According to DFT-PBEsol, the (001) surface of ZrTiO4 in P2/c (10.2 Å film) has an ionization potential of 6.15 eV.

According to HSE06@PBE, a freestanding sheet of ordered InSe0.5S0.5 in Cm (2 layers) has an ionization potential of 6.28 eV.

According to revPBE, the (100) facet of beta-Ga2O3 (11.9 Å film) has an ionization potential of 7.03 eV.

At the HSE06@PBE level, a freestanding sheet of MgSn3O4 in Pmm2 (1 layer) (remark: doubtful) shows an ionization potential of 6.03 eV.